DFT results

| Compound | Symmetry | Case | Theory | Remark | Result | observed |
|---|---|---|---|---|---|---|
| Mo2 Nb1 O8 V1 | Pmmm | - | DFT (r2SCAN) | doubtful | lattice constant a 2.798 Å; lattice constant b 6.796 Å; lattice constant c 6.875 Å; density 5.890 g/cm³; mean distance to the nearest neighbour 1.967 Å; shortest distance from V to its first shell of neighbours 1.961 Å | - |
| Ga2 La1 Pd1 | Cmmm | - | MACE-MPA-0 (machine-learned potential) | - | shear modulus (Hill average) 32.02 GPa; Young's modulus (Hill average) 83.49 GPa | - |
| Al1 O6 Sc3 | R3 | - | GW (G0W0@PBE) | - | computed band gap 6.62 eV | - |
| SiGe2N4 | P21/m | - | DFT (PBEsol) | - | shortest distance from N to its first shell of neighbours 1.730 Å; longest distance from N to its first shell of neighbours 1.856 Å | - |
| ordered Sb2S1.5Te1.5 | C2/m | - | PBE+D3(BJ) | - | formation energy -0.18 eV/atom | - |
| CdHgZn2S4 | P3m1 | -1.2% biaxial strain in the (0001) plane | Stillinger-Weber (force field) | - | lowest optical phonon at the zone centre (negative if imaginary) 44.03 cm⁻¹ | - |
| Bh CoPt | P-6m2 | pressure: 2 GPa | DFT-LDA | - | density of states within about 0.2 eV of the Fermi level 1.012 states/eV per atom; mean Fermi velocity 3.606 10⁵ m/s; spin polarisation near the Fermi level -62.80 %; largest spin moment on one atom 1.853 μB | CoPt (CuAuI type, P4/mmm) at ambient pressure: ordered moment 1.6 μB (for Co, atomically ordered) |
| CoPdSi2 | P21 | - | DFT (PBE) | - | density of states within about 0.2 eV of the Fermi level 0.420 states/eV per atom | - |